First-principles data

GaIr$_{4}$Mg$_{2}$Sb (#166), neutral Mg on the Sb site, pure-element reservoirs, 32-atom supercell by PET-OMat-S (machine-learned potential) -> E$_{f}$ -1.6 eV
germanane (germanium monohydride) (#164), two-dimensional crystal, 1L by r2SCAN+rVV10 -> electron affinity χ 3.4 eV
AgAl$_{3}$, film, in (111) orientation,, ~9 Å thick, outermost Ag replaced by Ga by DFT-PBE (remark: doubtful) -> density of states N(E) averaged over approximately E$_{F}$ ± 0.2 eV 0.497 states/eV per atom
Fe2Co, (001) film, about 12 Å thick ({110} on the underlying cubic axes), with Mo for the outermost Fe by DFT-PBE -> density of states N(E) averaged over approximately E$_{F}$ ± 0.2 eV 1.141 states/eV per atom, spin polarization ratio near the Fermi energy -40.26 %, maximum local spin moment 2.502 μB
ordered GaTe$_{0.5}$Se$_{0.5}$ (#8) by PET-OMat-S+D3(BJ) (machine-learned potential) -> lowest zone-centre optic mode frequency (negative when imaginary) 41.22 cm^-1
Mo$_{3}$RuSi$_{8}$ (#65) by PW91 -> density of states N(E) averaged over approximately E$_{F}$ ± 0.4 eV 0.335 states/eV per atom
Hf2Ti2CN3 (R-3m), (11-20) surface, 7.8 Å film by DFT (r2SCAN) -> density of states N(E) averaged over approximately E$_{F}$ ± 0.2 eV 0.447 states/eV per atom
WHfCN (#156) by DFT (r2SCAN) -> lattice constant a 2.987 angstrom, unit-cell edge length c 5.787 angstrom